Q: What does optB88-vdW give for Sn substituting for Ga in TiIr2Ga (P4/mmm) (1 in 8)?
A: The average DOS within approximately ±0.4 eV of the Fermi level is 0.630 states/eV per atom.